First-principles data

When cubic AlIn3P4 (space group Pm-3m) is calculated with HSE06, the mean density of states in a window of roughly ±0.2 eV centred on EF is 0.464 states/eV per atom.